HISS run on vacant O site near the interface of amorphous Al2O3 on bixbyite-phase In2O3(001), site in bixbyite In2O3, depth 7.3 Å, origin at interface 1 (remark: one site in one model; the same calculation in HSE06 missed its lab check) finished: +2/+1 ionization level above the VBM of bixbyite In2O3 = 3.35 eV, +1/0 ionization level above the VBM of bixbyite In2O3 = 3.38 eV